Relaxed structures from a DFT study of interstitial H near the interface of HfO2 on GaAs(110)

They can include metastable forms and reference structures, such as a clean host or a free molecule. Learned potentials proposed many of the starting structures, and made any amorphous part.

A periodic cell (As48Ga48H5Hf39O78, net moment 1 μB), relaxed in r2SCAN:
218
Lattice="11.3358 0 0 0 12.0234 0 -0.0142 0.5917 27.5038" pbc="T T T"
As 7.048 0.106 0.005
Ga 8.201 2.268 0.087
As 1.261 0.1 0.303
As 6.872 4.357 0.289
Ga 2.906 1.989 0.406
As 1.439 3.983 0.408
Ga 8.47 6.163 0.525
Ga 8.697 10.366 0.474
Ga 2.708 10.166 0.556
As 1.355 8.105 0.705
As 7.324 8.32 0.67
Ga 2.657 6.026 0.788
As 10.305 6.175 2.063
Ga 5.869 0.187 2.224
As 9.809 2.193 2.192
Ga 0.014 0.241 2.399
As 4.31 2.108 2.428
Ga 0.063 4.024 2.395
Ga 5.65 4.176 2.434
As 4.323 10.254 2.39
As 4.322 6.212 2.519
Ga 5.695 8.243 2.535
As 9.947 10.265 2.561
Ga 11.326 8.284 2.685
H 9.231 6.055 3.409
Ga 8.52 2.175 4.323
As 1.419 0.218 4.431
As 7.092 0.179 4.374
As 1.453 4.16 4.415
Ga 2.866 10.252 4.417
Ga 2.91 2.163 4.451
As 7.011 4.113 4.48
Ga 2.853 6.189 4.498
Ga 8.5 10.226 4.533
As 1.469 8.214 4.584
As 7.052 8.242 4.557
Ga 8.286 6.159 4.759
Ga 5.682 0.181 6.39
As 9.92 2.188 6.358
Ga 0.012 4.179 6.411
Ga 0.015 0.198 6.465
As 4.233 2.15 6.504
Ga 5.628 4.146 6.496
As 4.262 6.188 6.508
As 9.928 6.187 6.545
Ga 5.627 8.233 6.527
As 4.223 10.235 6.461
As 9.94 10.209 6.512
Ga 0.002 8.204 6.555
Ga 8.501 2.189 8.374
As 1.443 4.193 8.398
As 7.105 12.19 8.383
As 1.378 0.185 8.517
Ga 2.815 2.16 8.501
As 7.074 4.182 8.474
Ga 2.851 6.196 8.518
Ga 8.494 6.191 8.524
As 1.435 8.19 8.533
As 7.079 8.209 8.502
Ga 2.81 10.228 8.475
Ga 8.529 10.193 8.522
As 9.959 2.209 10.352
Ga 0.049 4.202 10.384
Ga 5.663 12.196 10.357
As 4.226 2.158 10.501
Ga 5.616 4.18 10.462
As 4.25 6.212 10.54
As 9.92 6.176 10.502
Ga 5.634 8.241 10.483
As 4.189 10.225 10.486
As 9.978 10.162 10.53
Ga 0.04 8.148 10.552
Ga -0.004 12.211 10.566
As 7.265 12.191 12.221
Ga 8.481 2.284 12.269
As 1.513 4.172 12.342
Ga 8.369 6.218 12.395
As 7.016 4.197 12.455
As 7.01 8.235 12.484
Ga 8.553 10.127 12.516
Ga 2.727 10.216 12.509
Ga 2.898 2.134 12.6
As 1.45 8.12 12.582
Ga 2.959 6.146 12.668
As 1.354 12.236 12.651
Ga 5.659 12.111 13.943
As 10.005 2.336 14.214
Ga 11.314 4.493 14.159
As 9.671 6.243 14.427
Ga 11.172 8.201 14.424
As 4.143 10.236 14.424
Ga 5.681 4.164 14.536
Ga 5.633 8.255 14.534
As 4.328 2.071 14.583
Ga 11.117 12.227 14.634
As 9.784 10.195 14.688
As 4.289 6.188 14.767
H 8.954 2.392 15.301
O 1.162 5.052 15.424
O 6.487 11.687 15.595
H 6.575 8.489 15.756
O 7.022 4.131 15.951
O 0.406 8.026 16.315
O 0.081 0.723 16.514
Hf 4.371 11.936 16.626
Hf 8.328 5.621 16.733
Hf 1.562 6.26 16.821
O 8.66 7.911 17.208
O 9.066 3.829 17.307
Hf 10.243 9.078 17.329
O 6.528 6.312 17.421
Hf 7.241 11.625 17.38
O 3.082 1.196 17.476
O 5.856 1.204 17.468
O 2.734 10.759 17.48
Hf 10.391 2.34 17.643
Hf 6.926 2.875 17.612
O 3.232 7.499 17.626
O 8.53 1.324 17.676
O 2.885 4.928 17.709
O 5.092 3.792 17.844
O 5.38 10.522 17.783
O 8.989 10.674 17.815
O 0.227 5.535 18.035
Hf 4.635 5.954 18
Hf 1.295 12.196 18.06
O 1.081 2.473 18.2
Hf 3.209 3.031 18.377
Hf 3.706 9.302 18.474
O 8.715 5.968 18.736
O 0.076 10.428 18.674
Hf 7.42 7.587 18.915
O 10.634 7.948 19.048
O 10.808 0.943 19.131
O 5.277 7.776 19.223
O 7.255 11.811 19.486
O 7.163 3.227 19.647
Hf 10.549 5.943 19.633
Hf 9.326 11.702 19.61
O 10.422 3.468 19.672
O 2.159 9.071 19.859
O 7.701 9.294 19.867
O 1.928 0.678 19.987
O 4.344 2.147 20.032
O 2.255 3.754 20.048
O 4.921 5.24 19.969
O 4.199 10.381 20.215
Hf 0.723 2.417 20.437
Hf 0.17 9.16 20.369
Hf 6.279 10.487 20.632
O 7.252 6.837 20.814
Hf 8.78 3.397 20.924
O 8.935 1.259 20.98
Hf 5.532 3.461 20.95
O 0.673 6.394 21.03
O 10.142 10.61 21.089
Hf 3.496 0.59 21.231
O 9.405 5.29 21.21
Hf 5.261 6.804 21.253
O 3.291 7.072 21.441
Hf 2.266 5.172 21.55
O 5.431 12.113 21.601
O 10.052 8.047 21.679
Hf 3.131 9.169 21.738
O 5.299 8.834 21.866
O 0.169 1.287 22.09
O 0.898 3.7 22.113
O 7.216 4.343 22.098
O 4.111 4.283 22.231
O 1.147 8.926 22.23
O 7.542 10.854 22.325
O 2.9 1.867 22.58
Hf 8.182 6.269 22.56
O 3.06 11.063 22.565
O 5.941 2.32 22.695
Hf 9.206 9.579 22.741
Hf 9.675 0.901 22.872
O 9.326 3.004 22.856
Hf 0.21 7.256 23.062
O 5.871 6.511 23.172
O 7.752 8.268 23.329
O 1.783 5.897 23.371
Hf 6.271 12.269 23.39
O 10.002 6.046 23.577
Hf 0.953 2.422 23.752
O 10.033 11.146 23.806
Hf 4.229 3.046 23.947
Hf 5.811 8.652 23.906
O 3.548 8.809 23.93
O 7.915 1.139 24.045
Hf 7.584 3.181 23.987
O 10.273 8.603 24.181
O 5.549 10.606 24.29
O 4.608 0.966 24.477
O 7.809 5.319 24.452
Hf 3.422 11.407 24.548
O 10.719 1.452 24.62
O 1.723 12.453 24.669
O 2.441 3.216 24.84
O 4.013 5.053 24.767
O 0.198 4.222 24.886
O 5.918 3.535 25.011
Hf 5.823 5.688 25.186
O 0.897 7.275 25.172
Hf 9.808 5.071 25.325
Hf 2.047 5.261 25.281
O 0.974 9.88 25.324
Hf 11.311 11.668 25.402
O 5.716 7.626 25.56
Hf 2.57 8.555 25.665
O 8.799 3.367 25.774
Hf 10.748 8.559 26.091
O 3.456 10.336 26.287
O 3.135 6.781 26.411
O 9.671 6.784 26.436
O 10.02 10.417 26.607
H 3.961 2.479 26.774
H 6.372 8.9 27.006

A periodic cell (As48Ga48H5Hf39O78, net moment 1 μB), relaxed in r2SCAN:
218
Lattice="11.3358 0 0 0 12.0234 0 -0.0142 0.5917 27.5038" pbc="T T T"
Ga 8.222 2.275 0.104
As 1.29 0.133 0.253
As 6.902 4.372 0.279
Ga 2.843 2.084 0.402
As 1.235 4.01 0.383
Ga 8.706 10.394 0.484
Ga 8.503 6.165 0.618
Ga 2.655 10.156 0.555
As 1.277 8.081 0.703
As 7.35 8.328 0.654
Ga 2.551 5.986 0.764
Ga 5.851 0.182 2.176
As 9.823 2.18 2.194
Ga 0.085 0.277 2.357
As 4.293 2.113 2.398
Ga 5.66 4.16 2.401
As 4.249 6.151 2.449
Ga 5.598 8.183 2.396
As 4.302 10.241 2.357
Ga 11.298 4.099 2.46
As 10.041 10.313 2.51
As 9.946 6.158 2.557
Ga 11.258 8.218 2.696
As 7.068 0.193 4.337
Ga 8.52 2.134 4.3
As 1.448 0.226 4.421
Ga 2.931 2.166 4.439
As 7.07 4.08 4.416
As 1.46 4.151 4.406
Ga 2.871 10.244 4.398
Ga 8.478 6.04 4.497
Ga 2.851 6.18 4.483
As 6.743 7.726 4.465
As 1.474 8.212 4.547
H 7.845 9.06 4.497
Ga 8.711 10.468 4.511
As 9.934 2.191 6.339
Ga 5.7 0.167 6.375
Ga 0.023 4.189 6.397
Ga 5.682 4.16 6.448
As 4.252 10.208 6.427
Ga 0.082 0.242 6.483
As 4.278 2.159 6.476
As 4.223 6.136 6.521
As 9.934 6.201 6.456
Ga 0.029 8.212 6.524
Ga 5.585 8.156 6.537
As 10.028 10.266 6.536
Ga 8.522 2.19 8.355
As 1.432 4.169 8.397
As 7.094 4.184 8.449
As 7.119 12.194 8.367
As 1.444 0.2 8.52
Ga 2.867 2.179 8.487
Ga 2.83 6.163 8.528
Ga 8.512 6.19 8.457
As 1.446 8.182 8.515
As 7.105 8.212 8.458
Ga 2.838 10.213 8.45
Ga 8.552 10.207 8.496
As 9.966 2.196 10.345
Ga 5.678 12.195 10.344
Ga 0.047 4.19 10.381
Ga 5.641 4.188 10.448
Ga 5.657 8.238 10.45
As 4.256 2.168 10.493
As 4.264 6.212 10.527
As 9.93 6.175 10.453
Ga 0.052 8.145 10.532
As 4.209 10.219 10.467
As 9.995 10.162 10.512
Ga 0.024 12.21 10.55
As 7.274 12.184 12.212
Ga 8.49 2.275 12.262
As 1.523 4.174 12.333
As 7.036 4.198 12.443
Ga 8.39 6.218 12.363
As 7.027 8.231 12.456
Ga 8.57 10.124 12.5
Ga 2.743 10.21 12.493
Ga 2.911 2.137 12.585
As 1.459 8.116 12.567
As 1.372 12.233 12.64
Ga 2.976 6.147 12.656
Ga 5.666 12.105 13.932
As 10.018 2.334 14.206
Ga 11.325 4.495 14.151
As 9.676 6.242 14.41
Ga 11.182 8.197 14.414
As 4.154 10.228 14.412
Ga 5.694 4.165 14.525
Ga 5.651 8.249 14.511
As 4.34 2.07 14.57
Ga 11.129 12.224 14.624
As 9.795 10.192 14.678
As 4.301 6.187 14.759
H 8.97 2.385 15.298
O 1.167 5.053 15.424
O 6.492 11.687 15.588
H 6.605 8.481 15.725
O 7.028 4.133 15.949
O 0.409 8.022 16.311
O 0.085 0.722 16.508
Hf 4.373 11.936 16.613
Hf 8.332 5.624 16.731
Hf 1.567 6.259 16.822
O 8.665 7.901 17.209
O 9.069 3.828 17.303
Hf 10.245 9.072 17.324
O 6.534 6.31 17.425
Hf 7.239 11.621 17.375
O 3.086 1.197 17.466
O 5.859 1.204 17.461
O 2.737 10.759 17.473
Hf 10.394 2.339 17.635
Hf 6.93 2.876 17.612
O 3.239 7.498 17.626
O 8.534 1.319 17.681
O 2.892 4.927 17.707
O 5.097 3.792 17.842
O 5.38 10.519 17.768
O 8.983 10.664 17.808
O 0.233 5.538 18.039
Hf 4.641 5.953 18.004
Hf 1.3 12.196 18.053
O 1.085 2.475 18.194
Hf 3.216 3.029 18.374
Hf 3.711 9.304 18.47
O 8.718 5.96 18.741
O 0.073 10.428 18.667
Hf 7.426 7.581 18.925
O 10.636 7.946 19.047
O 10.814 0.945 19.125
O 5.284 7.771 19.227
O 7.252 11.801 19.482
O 7.162 3.231 19.65
Hf 10.55 5.939 19.637
Hf 9.328 11.704 19.595
O 10.423 3.473 19.668
O 2.158 9.076 19.855
O 7.704 9.286 19.883
O 1.934 0.678 19.979
O 4.35 2.145 20.032
O 2.262 3.753 20.043
O 4.923 5.236 19.973
O 4.208 10.374 20.211
Hf 0.724 2.416 20.426
Hf 0.169 9.162 20.365
Hf 6.283 10.487 20.642
O 7.255 6.828 20.823
Hf 8.782 3.4 20.923
O 8.931 1.258 20.964
Hf 5.534 3.456 20.96
O 0.675 6.391 21.032
O 10.136 10.609 21.079
Hf 3.496 0.59 21.232
O 9.414 5.29 21.227
Hf 5.265 6.799 21.258
O 3.292 7.069 21.438
Hf 2.271 5.168 21.546
O 5.429 12.109 21.61
O 10.048 8.041 21.674
Hf 3.128 9.165 21.733
O 5.295 8.829 21.873
O 0.163 1.284 22.074
O 0.894 3.701 22.1
O 7.222 4.34 22.113
O 4.111 4.282 22.236
O 1.143 8.922 22.227
O 7.539 10.86 22.334
O 2.898 1.869 22.573
Hf 8.183 6.263 22.578
O 3.062 11.059 22.563
O 5.935 2.317 22.703
Hf 9.196 9.576 22.73
O 9.326 2.99 22.847
Hf 9.666 0.893 22.854
Hf 0.203 7.25 23.056
O 5.875 6.503 23.179
O 7.743 8.268 23.335
O 1.786 5.895 23.37
Hf 6.261 12.273 23.404
O 9.995 6.056 23.616
Hf 0.942 2.42 23.733
O 10.034 11.141 23.789
Hf 5.803 8.646 23.912
O 3.535 8.81 23.931
O 7.915 1.137 24.045
Hf 4.228 3.041 23.954
Hf 7.604 3.184 24.003
O 10.256 8.603 24.172
O 5.54 10.6 24.298
O 4.59 0.956 24.488
O 7.818 5.324 24.481
O 10.712 1.448 24.604
Hf 3.413 11.383 24.552
O 1.719 12.44 24.646
O 2.427 3.21 24.826
O 4.011 5.041 24.776
O 0.184 4.215 24.857
O 5.925 3.529 25.011
Hf 5.823 5.68 25.195
O 0.877 7.273 25.158
Hf 2.035 5.247 25.27
O 0.963 9.874 25.317
Hf 9.829 5.084 25.378
Hf 11.305 11.671 25.384
O 5.683 7.619 25.565
Hf 2.551 8.532 25.655
O 8.824 3.371 25.78
Hf 10.727 8.578 26.078
O 3.422 10.305 26.302
O 3.099 6.757 26.41
O 9.734 6.791 26.559
O 10.008 10.437 26.592
H 3.911 2.728 26.779
H 6.477 8.921 26.929
As 7.043 0.711 27.483

A periodic cell (As48Ga48H5Hf39O78, charge -1), relaxed in r2SCAN:
218
Lattice="11.3358 0 0 0 12.0234 0 -0.0142 0.5917 27.5038" pbc="T T T"
As 6.926 0.145 0.049
Ga 8.072 2.281 0.087
Ga 9.323 11.405 0.074
As 1.349 0.138 0.317
As 6.848 4.401 0.305
As 1.323 4.042 0.438
Ga 2.89 2.086 0.462
Ga 8.519 6.115 0.592
Ga 2.693 10.162 0.577
As 1.306 8.089 0.723
As 7.213 8.206 0.707
Ga 2.611 6.032 0.807
H 8.174 9.26 1.204
Ga 5.818 0.216 2.232
As 9.802 2.192 2.173
Ga 0.074 0.259 2.412
Ga 11.278 4.116 2.442
As 4.29 10.259 2.414
As 9.912 10.352 2.414
As 4.29 2.153 2.475
Ga 5.653 4.188 2.458
As 4.267 6.187 2.546
As 9.942 6.203 2.545
Ga 5.586 8.224 2.559
Ga 11.213 8.315 2.649
Ga 8.526 2.172 4.292
As 7.075 0.198 4.366
As 1.419 4.178 4.42
As 7.096 4.173 4.439
Ga 2.842 10.258 4.425
Ga 8.531 10.272 4.424
As 1.437 0.248 4.464
Ga 2.897 2.206 4.475
Ga 2.799 6.21 4.507
Ga 8.469 6.19 4.495
As 1.419 8.242 4.539
As 7.112 8.235 4.474
Ga 5.686 0.198 6.378
As 9.914 2.197 6.351
Ga 0.002 4.195 6.409
Ga 5.679 4.199 6.449
As 4.249 10.23 6.439
Ga 0.009 0.207 6.465
As 4.273 2.198 6.492
As 4.267 6.213 6.482
As 9.924 6.208 6.468
Ga 0.002 8.223 6.527
Ga 5.677 8.232 6.461
As 9.927 10.224 6.466
Ga 8.503 2.199 8.361
As 1.452 4.207 8.387
As 7.104 12.202 8.379
As 1.405 0.197 8.5
Ga 2.84 2.184 8.481
As 7.083 4.201 8.459
Ga 2.864 6.212 8.499
Ga 8.502 6.208 8.463
As 1.439 8.202 8.512
As 7.087 8.222 8.471
Ga 2.834 10.229 8.453
Ga 8.538 10.208 8.486
As 9.969 2.215 10.34
Ga 0.059 4.211 10.371
Ga 5.625 4.19 10.449
Ga 5.67 12.203 10.356
As 4.234 2.167 10.496
As 4.256 6.22 10.529
As 9.927 6.187 10.457
Ga 0.05 8.157 10.533
Ga 5.644 8.246 10.457
As 4.196 10.229 10.478
As 9.988 10.173 10.506
Ga 0.018 12.219 10.55
As 7.272 12.193 12.224
Ga 8.496 2.284 12.261
As 1.517 4.177 12.337
As 7.027 4.199 12.445
Ga 8.383 6.22 12.365
As 7.022 8.236 12.459
Ga 8.568 10.13 12.499
Ga 2.733 10.216 12.502
Ga 2.906 2.138 12.595
As 1.449 8.12 12.575
As 1.359 12.238 12.65
Ga 2.967 6.15 12.658
Ga 5.669 12.109 13.952
As 10.015 2.334 14.213
Ga 11.319 4.496 14.156
As 9.663 6.237 14.418
Ga 11.172 8.191 14.425
As 4.154 10.23 14.415
Ga 5.689 4.162 14.532
Ga 5.647 8.246 14.514
As 4.333 2.07 14.583
Ga 11.118 12.22 14.64
As 9.784 10.187 14.684
As 4.295 6.186 14.757
H 8.963 2.398 15.299
O 1.17 5.06 15.419
O 6.488 11.676 15.605
H 6.6 8.474 15.728
O 7.018 4.123 15.957
O 0.399 8.011 16.317
O 0.073 0.704 16.518
Hf 4.367 11.912 16.633
Hf 8.32 5.614 16.745
Hf 1.553 6.245 16.839
O 8.652 7.895 17.222
O 9.057 3.816 17.313
Hf 10.238 9.063 17.34
O 6.518 6.296 17.432
Hf 7.235 11.61 17.397
O 3.073 1.174 17.473
O 5.846 1.19 17.477
O 2.736 10.736 17.488
Hf 6.919 2.861 17.622
O 3.225 7.48 17.64
O 8.516 1.312 17.682
Hf 10.382 2.325 17.662
O 2.877 4.909 17.722
O 5.374 10.502 17.781
O 8.985 10.662 17.827
O 5.084 3.776 17.851
O 0.203 5.507 18.029
Hf 4.629 5.934 18.025
Hf 1.287 12.17 18.067
O 1.072 2.447 18.205
Hf 3.205 3.003 18.384
Hf 3.707 9.282 18.497
O 8.703 5.95 18.748
O 0.085 10.396 18.669
Hf 7.408 7.57 18.94
O 10.643 7.923 19.041
O 10.797 0.91 19.134
O 5.271 7.756 19.236
O 7.239 11.789 19.5
Hf 10.539 5.922 19.64
Hf 9.309 11.683 19.637
O 7.153 3.208 19.657
O 10.411 3.439 19.676
O 2.165 9.056 19.873
O 7.697 9.279 19.88
O 1.925 0.648 19.992
O 4.342 2.117 20.039
O 4.92 5.22 19.983
O 2.254 3.712 20.051
O 4.203 10.367 20.237
Hf 0.173 9.131 20.375
Hf 0.713 2.382 20.452
Hf 6.281 10.467 20.677
O 7.246 6.818 20.833
Hf 8.772 3.38 20.94
O 8.926 1.24 20.988
Hf 5.525 3.432 20.97
O 0.683 6.362 21.011
O 10.144 10.577 21.09
Hf 3.49 0.559 21.249
O 9.407 5.27 21.224
Hf 5.258 6.775 21.29
O 3.289 7.048 21.447
Hf 2.266 5.135 21.547
O 5.425 12.096 21.633
O 10.053 8.01 21.661
Hf 3.135 9.144 21.767
O 5.306 8.81 21.883
O 0.152 1.257 22.093
O 0.89 3.663 22.108
O 7.204 4.334 22.109
O 4.11 4.272 22.238
O 1.152 8.886 22.23
O 7.534 10.836 22.35
O 2.898 1.842 22.588
Hf 8.184 6.252 22.588
O 3.053 11.04 22.601
O 5.923 2.309 22.717
Hf 9.217 9.551 22.756
Hf 9.659 0.877 22.899
O 9.301 2.989 22.865
Hf 0.215 7.204 23.046
O 5.863 6.501 23.205
O 7.757 8.248 23.34
O 1.773 5.824 23.357
Hf 6.242 12.25 23.436
O 9.997 6.015 23.61
Hf 0.942 2.382 23.77
O 9.999 11.128 23.82
Hf 5.81 8.644 23.944
O 3.562 8.739 23.937
Hf 4.219 3.048 23.969
Hf 7.572 3.172 24.009
O 7.889 1.128 24.062
O 10.32 8.552 24.131
O 5.531 10.589 24.321
O 4.576 0.966 24.511
O 7.801 5.317 24.479
O 10.683 1.449 24.609
Hf 3.339 11.443 24.592
O 1.668 12.473 24.695
O 2.429 3.212 24.84
O 4.003 5.062 24.779
O 0.184 4.197 24.909
O 5.905 3.54 25.025
O 0.954 7.235 25.125
Hf 5.815 5.691 25.219
Hf 2.038 5.262 25.295
Hf 9.808 5.043 25.37
O 0.979 9.883 25.376
Hf 11.183 11.681 25.517
O 5.777 7.632 25.609
Hf 2.563 8.55 25.669
O 8.767 3.359 25.793
Hf 10.767 8.53 26.064
O 3.45 10.321 26.309
O 3.14 6.781 26.449
O 9.882 10.187 26.458
O 9.736 6.726 26.559
H 3.941 2.769 26.826
H 6.705 9.461 26.966

A periodic cell (As48Ga48H5Hf39O78, net moment 1 μB), relaxed in r2SCAN:
218
Lattice="11.3358 0 0 0 12.0234 0 -0.0142 0.5917 27.5038" pbc="T T T"
As 7.047 0.11 0.001
Ga 8.183 2.268 0.089
As 1.233 0.102 0.302
As 6.787 4.29 0.26
Ga 2.829 2.022 0.442
As 1.349 4.02 0.43
Ga 8.707 10.37 0.444
As 7.273 8.4 0.597
Ga 2.661 10.158 0.57
As 1.301 8.086 0.707
Ga 2.621 6.021 0.805
Ga 7.963 6.151 1.227
Ga 5.831 0.172 2.195
As 9.801 2.183 2.193
Ga 11.332 0.221 2.395
As 4.255 2.082 2.447
Ga 5.596 4.136 2.401
Ga 11.316 4.078 2.431
As 4.279 10.254 2.395
As 4.304 6.221 2.509
H 7.066 6.249 2.548
Ga 5.708 8.259 2.491
As 9.944 10.245 2.547
As 9.992 6.134 2.551
Ga 11.258 8.198 2.677
As 7.077 0.177 4.346
Ga 8.508 2.16 4.3
As 1.395 0.213 4.441
As 7.065 4.149 4.412
As 1.452 4.155 4.411
Ga 2.85 10.248 4.408
Ga 2.89 2.144 4.458
Ga 2.848 6.185 4.476
Ga 8.496 6.15 4.477
As 7.109 8.212 4.507
Ga 8.496 10.22 4.506
As 1.455 8.217 4.557
As 9.919 2.197 6.343
Ga 5.691 0.174 6.366
Ga 0.026 4.186 6.398
Ga 5.69 4.165 6.435
As 4.246 10.22 6.433
Ga 0.008 0.191 6.465
As 4.266 2.175 6.479
As 4.278 6.195 6.481
As 9.929 6.189 6.486
Ga 0.015 8.186 6.533
Ga 5.68 8.213 6.473
As 9.94 10.208 6.495
Ga 8.516 2.187 8.356
As 1.46 4.198 8.384
As 7.113 12.195 8.363
As 1.407 0.194 8.498
Ga 2.851 2.169 8.477
As 7.087 4.193 8.452
Ga 2.877 6.193 8.493
Ga 8.518 6.191 8.473
As 1.446 8.197 8.518
As 7.092 8.211 8.48
Ga 2.842 10.216 8.451
Ga 8.544 10.189 8.505
As 9.976 2.215 10.335
Ga 5.683 12.194 10.346
Ga 0.07 4.205 10.37
Ga 5.636 4.18 10.445
As 4.243 2.164 10.487
As 4.263 6.219 10.524
As 9.932 6.183 10.466
Ga 0.059 8.146 10.54
Ga 5.655 8.238 10.463
As 4.203 10.229 10.473
As 9.995 10.173 10.512
Ga 0.029 12.213 10.555
As 7.282 12.196 12.207
Ga 8.505 2.284 12.258
As 1.527 4.178 12.331
As 7.033 4.202 12.437
Ga 8.391 6.218 12.372
As 7.03 8.241 12.463
Ga 8.577 10.13 12.51
Ga 2.745 10.214 12.501
Ga 2.916 2.136 12.59
As 1.459 8.124 12.574
As 1.369 12.241 12.649
Ga 2.979 6.146 12.657
Ga 5.681 12.104 13.939
As 10.021 2.349 14.203
Ga -0.005 4.506 14.153
As 9.675 6.247 14.413
Ga 11.181 8.199 14.424
As 4.165 10.235 14.409
Ga 5.702 4.164 14.53
Ga 5.653 8.249 14.516
As 4.352 2.072 14.563
Ga 11.124 12.238 14.642
As 4.309 6.188 14.745
As 9.798 10.201 14.675
H 8.972 2.411 15.292
O 1.181 5.083 15.408
O 6.503 11.693 15.588
H 6.601 8.482 15.732
O 7.03 4.135 15.945
O 0.404 8.031 16.309
O 0.082 0.732 16.511
Hf 4.373 11.94 16.627
Hf 8.33 5.636 16.74
Hf 1.558 6.264 16.836
O 8.66 7.91 17.206
O 9.062 3.837 17.308
Hf 10.242 9.08 17.334
O 6.527 6.313 17.417
Hf 7.243 11.632 17.383
O 3.082 1.205 17.462
O 5.855 1.21 17.46
O 2.741 10.765 17.474
Hf 6.927 2.883 17.616
O 3.233 7.499 17.617
O 8.528 1.332 17.679
Hf 10.391 2.354 17.665
O 2.882 4.932 17.714
O 5.089 3.797 17.833
O 5.381 10.525 17.766
O 8.99 10.68 17.809
O 0.206 5.528 18.022
Hf 4.637 5.953 18.01
Hf 1.295 12.199 18.059
O 1.082 2.475 18.201
Hf 3.21 3.031 18.384
Hf 3.71 9.303 18.474
O 8.71 5.973 18.74
O 0.084 10.426 18.66
Hf 7.413 7.591 18.928
O 10.642 7.947 19.037
O 10.809 0.939 19.133
O 5.277 7.776 19.218
O 7.248 11.811 19.485
O 7.163 3.233 19.649
Hf 10.546 5.944 19.637
Hf 9.319 11.708 19.616
O 10.419 3.463 19.672
O 2.165 9.075 19.849
O 7.706 9.3 19.866
O 1.933 0.68 19.983
O 4.349 2.151 20.027
O 4.93 5.242 19.965
O 2.255 3.75 20.05
O 4.21 10.376 20.212
Hf 0.723 2.414 20.45
Hf 0.175 9.162 20.364
Hf 6.283 10.489 20.649
O 7.25 6.842 20.822
Hf 8.777 3.401 20.937
O 8.931 1.26 20.98
Hf 5.537 3.458 20.963
O 0.681 6.399 21.013
O 10.145 10.61 21.08
Hf 3.494 0.6 21.241
O 9.407 5.293 21.212
Hf 5.26 6.794 21.269
O 3.291 7.077 21.44
Hf 2.262 5.172 21.549
O 5.427 12.111 21.608
O 10.058 8.051 21.661
Hf 3.135 9.175 21.737
O 5.305 8.832 21.867
O 0.161 1.292 22.097
O 0.882 3.707 22.108
O 7.219 4.346 22.11
O 4.117 4.303 22.224
O 1.153 8.93 22.213
O 7.539 10.857 22.334
O 2.891 1.891 22.565
Hf 8.181 6.269 22.576
O 3.054 11.072 22.567
O 5.928 2.321 22.694
Hf 9.211 9.575 22.737
Hf 9.665 0.903 22.88
O 9.321 3.003 22.862
Hf 0.214 7.26 23.054
O 5.878 6.515 23.178
O 7.758 8.27 23.34
O 1.776 5.881 23.364
Hf 6.253 12.278 23.406
O 10 6.062 23.582
Hf 0.928 2.441 23.767
O 10.031 11.148 23.797
Hf 4.218 3.057 23.942
Hf 5.813 8.662 23.908
O 3.552 8.821 23.923
Hf 7.601 3.19 24.026
O 7.904 1.143 24.054
O 10.301 8.618 24.157
O 5.538 10.611 24.3
O 4.58 0.967 24.476
O 7.805 5.338 24.477
O 10.705 1.45 24.624
Hf 3.388 11.404 24.564
O 1.72 12.488 24.67
O 2.431 3.228 24.838
O 4.004 5.063 24.764
O 0.188 4.239 24.898
O 5.907 3.538 24.999
O 0.959 7.32 25.122
Hf 5.811 5.694 25.204
Hf 2.035 5.272 25.284
O 1.027 9.912 25.308
Hf 9.805 5.121 25.365
Hf 11.307 11.65 25.393
O 5.656 7.634 25.554
Hf 2.6 8.551 25.665
O 8.789 3.376 25.798
Hf 10.758 8.522 26.081
O 3.454 10.337 26.323
O 3.123 6.769 26.439
O 9.898 6.769 26.45
O 10.027 10.42 26.596
H 3.89 2.575 26.812
H 6.343 8.993 26.921
